{"formula": "monoclinic Sr4AuIn", "sg": "C2/c", "xc": "r2SCAN", "DOS at EF [per eV per atom]": 0.85}
{"formula": "monoclinic LaIrZn11", "sg": "C2/m", "xc": "r2SCAN", "DOS at EF [per eV per atom]": 0.29}
{"formula": "BaAg4Al", "sg": "P-6m2", "xc": "r2SCAN", "DOS at EF [per eV per atom]": 0.48}
{"formula": "Ca4Co3In16", "sg": "P4/mmm", "xc": "r2SCAN", "DOS at EF [per eV per atom]": 0.41}
{"formula": "monoclinic Ni8Si2P", "sg": "C2/m", "xc": "r2SCAN", "DOS at EF [per eV per atom]": 0.37}
{"formula": "rhombohedral MnFe6Co", "sg": "R-3m", "xc": "r2SCAN", "DOS at EF [per eV per atom]": 0.44}
{"formula": "rhombohedral Y3MgPd8", "sg": "R3m", "xc": "r2SCAN", "DOS at EF [per eV per atom]": 0.36}
{"formula": "BaInSn", "sg": "P3m1", "xc": "r2SCAN", "DOS at EF [per eV per atom]": 0.42}
{"formula": "monoclinic LaRuAl11", "sg": "C2/m", "xc": "r2SCAN", "DOS at EF [per eV per atom]": 0.38}
{"formula": "orthorhombic Ti6Rh5Au", "sg": "Immm", "xc": "r2SCAN", "DOS at EF [per eV per atom]": 0.91}
{"formula": "tetragonal CaScPt", "sg": "P4/nmm", "xc": "r2SCAN", "DOS at EF [per eV per atom]": 1.05}
{"formula": "hexagonal Ba2Ga3Al6", "sg": "P-62m", "xc": "r2SCAN", "DOS at EF [per eV per atom]": 0.30}
{"formula": "NiSnSe4", "sg": "Imma", "xc": "r2SCAN", "DOS at EF [per eV per atom]": 0.20}
{"formula": "monoclinic Sr4CaYCu4Ga2O14", "sg": "C2", "xc": "r2SCAN", "DOS at EF [per eV per atom]": 0.12}
{"formula": "hexagonal Sc2ZrAl6", "sg": "P6/mmm", "xc": "r2SCAN", "DOS at EF [per eV per atom]": 0.30}
{"formula": "monoclinic La2Ir2Cu", "sg": "C2/c", "xc": "r2SCAN", "DOS at EF [per eV per atom]": 0.57}
{"formula": "rhombohedral LaNiRh4Sn2", "sg": "R-3m", "xc": "r2SCAN", "DOS at EF [per eV per atom]": 0.65}
{"formula": "orthorhombic Tm2NiSn6", "sg": "Cmmm", "xc": "r2SCAN", "DOS at EF [per eV per atom]": 0.31}
{"formula": "tetragonal Ti2CuGa2", "sg": "P4/mbm", "xc": "r2SCAN", "DOS at EF [per eV per atom]": 0.43}
{"formula": "tetragonal LaMgSn", "sg": "P4/nmm", "xc": "r2SCAN", "DOS at EF [per eV per atom]": 0.36}
{"formula": "orthorhombic Cu2GeTe2S", "sg": "Imm2", "xc": "r2SCAN", "DOS at EF [per eV per atom]": 0.22}
{"formula": "hexagonal LaCuAu", "sg": "P-6m2", "xc": "r2SCAN", "DOS at EF [per eV per atom]": 0.60}
{"formula": "Hf5MnSn2", "sg": "I4/mcm", "xc": "r2SCAN", "DOS at EF [per eV per atom]": 0.59}
{"formula": "hexagonal Ce2RuAl", "sg": "P6_3cm", "xc": "r2SCAN", "DOS at EF [per eV per atom]": 1.06}
{"formula": "tetragonal Ti3FeRu4", "sg": "P4/mmm", "xc": "r2SCAN", "DOS at EF [per eV per atom]": 0.30}
{"formula": "tetragonal ScRhPtGa", "sg": "I-4m2", "xc": "r2SCAN", "DOS at EF [per eV per atom]": 0.24}
{"formula": "Sc3Au4Al7", "sg": "C2/m", "xc": "r2SCAN", "DOS at EF [per eV per atom]": 0.32}
{"formula": "monoclinic Eu3Al2P4", "sg": "C2/c", "xc": "r2SCAN", "DOS at EF [per eV per atom]": 0.069}
{"formula": "tetragonal La2Rh3InAs4", "sg": "P-4m2", "xc": "r2SCAN", "DOS at EF [per eV per atom]": 0.37}
{"formula": "NiPdCu2", "sg": "P4/mmm", "xc": "r2SCAN", "DOS at EF [per eV per atom]": 0.58}
{"formula": "Hf3Mn4Si4", "sg": "Immm", "xc": "r2SCAN", "DOS at EF [per eV per atom]": 0.40}
{"formula": "tetragonal YPd2Al2", "sg": "I4/mmm", "xc": "r2SCAN", "DOS at EF [per eV per atom]": 0.53}